DFT results

crystal  functional  result
10^18.3 cm⁻³ Mg-doped GaAs from growth at 800 °C and anion share 0.94  HSE (33% exact exchange) defect energies in mass action  log10 hole carrier concentration (cm-3) 18.28; log10 of the number of compensating elementary charges per cm³ 16.88
diamond (C) containing 10^19.65 B atoms/cm³ after growth at 1700 °C  HSE (25% exact exchange, 33% in cubic BN) defect energies in mass action  log10 hole carrier concentration (cm-3) 18.11; log₁₀ of the solute saturation concentration in cm⁻³ 19.82; supersaturation Δμ -0.126 eV
BP doped to 10^20.35 cm⁻³ with carbon and heat-treated at 700 °C following growth at 1100 °C in 10^−1 bar of hydrogen with the anion chemical potential a fraction 0 of the way from the anion-poor to the anion-rich limit  VASP (PBEsol)  log10 hole carrier concentration (cm-3) 20.00; acceptor binding energy 0.0616 eV; log10 of the number of compensating elementary charges per cm³ 19.79; supersaturation Δμ 0.823 eV
solid solution of 20 mol% AlP in GaP, Be-doped at a level of 10^17.85 cm⁻³, grown under hydrogen (10^−1 bar, 1000 °C, anion share 0.45) and thermally annealed at 550 °C  VASP (PBEsol)  log10 hole carrier concentration (cm-3) 17.77; acceptor binding energy 0.0476 eV; log10 of the number of compensating elementary charges per cm³ 13.07; supersaturation Δμ -1.09 eV